monoclinic ordered CaGe₀.₇₅Si₀.₂₅ (Pm), partner: GaN(10-10)
functional: r²SCAN+rVV10 with HSE06's edges
Schottky barrier for electrons against GaN(10−10) by r2SCAN+rVV10 with HSE06's edges: 1.47 eV
Schottky barrier for holes against GaN(10−10) by r2SCAN+rVV10 with HSE06's edges: 1.77 eV

orthorhombic Hf₃N₂ (Immm), partner: GaN(10-10)
functional: r²SCAN+rVV10 with HSE06's edges
Schottky barrier for electrons against GaN(10−10) by r2SCAN+rVV10 with HSE06's edges: 1.06 eV
Schottky barrier for holes against GaN(10−10) by r2SCAN+rVV10 with HSE06's edges: 2.19 eV

orthorhombic LuTc₂SiC (Cmcm), partner: GaN(10-10)
functional: r²SCAN+rVV10 with HSE06's edges
Schottky barrier for electrons against GaN(10−10) by r2SCAN+rVV10 with HSE06's edges: 1.89 eV
Schottky barrier for holes against GaN(10−10) by r2SCAN+rVV10 with HSE06's edges: 1.36 eV